DFT results

We ran HSE06 on r²SCAN+rVV10 geometries on wurtzite Al0.75Sc0.25N with B on 8.33% of the cation sites ((0001) film at 0% biaxial strain, one quasi-random Al32Sc12B4N48 cell, lowest unconstrained path found for polarization reversal in 48 formula units) and found that its calculated band gap (at the transition state) is 3.82 eV.